r2SCAN meta-GGA run on Ni3TeSe (P21/m) finished: electrons per atom (filled shells, Se 4p) = 4.6, band centre from the Fermi level (filled shells, Se 4p) = -5.25 eV
r2SCAN meta-GGA run on Au2Zn2Bi (I4/mmm) finished: electrons per atom (filled shells, Au 5d) = 9.7, band centre from the Fermi level (filled shells, Au 5d) = -4.97 eV, electrons per atom (filled shells, Zn 3d) = 10, band centre from the Fermi level (filled shells, Zn 3d) = -7.60 eV, electrons per atom (filled shells, Bi 6s) = 2.0, band centre from the Fermi level (filled shells, Bi 6s) = -11.04 eV